When the aqueous [CeF₂(H₂O)₆]²⁺ ion (square antiprism, S = 0) is calculated with ωB97M-V/SMD//B3LYP-D4 with 12 explicit outer waters, the total outer-water charge (IAO) is 0.66 e. We ran ωB97M-V/SMD//B3LYP-D4 with 12 explicit outer waters on aqueous [Ru(C2O4)2(OH)(H2O)]²⁻ (octahedral, doublet, ligand bound by 4 carboxyl O; ligand, in any protonation state: oxalate) and found that its total outer-water charge (IAO) is -0.38 e. We ran ωB97M-V/SMD//B3LYP-D4 with 12 explicit outer waters on [Mn(C₄H₄O₆)(H₂O)₄]⁺(aq) (octahedral, quintet, ligand bound by 1 alcohol O and 1 carboxyl O, protonated at alcohol O and carboxyl O; ligand, in any protonation state: L-tartrate) and found that its total outer-water charge (IAO) is 0.51 e. When the [Pt(C₂H₄NO₂)(OH)(H₂O)] species in an aqueous medium (square planar, singlet, ligand bound by 1 amine N and 1 carboxyl O; ligand, in any protonation state: glycinate) is calculated with ωB97M-V/SMD//B3LYP-D4 with 12 explicit outer waters, the total outer-water charge (IAO) is -0.12 e.